titanium atom replacing aluminum at the Σ3 [1-10](111) symmetric tilt grain boundary in NiAl of CsCl type, replacing Al at the most open boundary site, coverage of one solute atom per 0.57 nm² by r²SCAN (remark: not checked against measurements) => segregation energy from a substitutional site in bulk NiAl (negative if bound) -0.31 eV